{"compound": "V_Si near the SiO2/Si(111) interface", "system": "3.8 Å into the Si from interface 2, at a site bonded to 4 Si", "method": "DFT-HSE06", "remark": "one site in one model; one charge is only metastable; a nearby site is lower; a lower state of another sort isn't counted; includes a wider rearrangement of the stack; the defect moves or rebonds away from this site; this method missed its lab check; includes rebonding", "vertical (Franck–Condon) transition level from charge state -1 to 0, above EV of Si [eV]": 0.56, "E_relax after vertical transition (-1 → 0) [eV]": 0.61, "ΔQ = (Σ mi ΔR_i²)^½ between charge states 0 and -1 [amu^½ Å]": 12.6}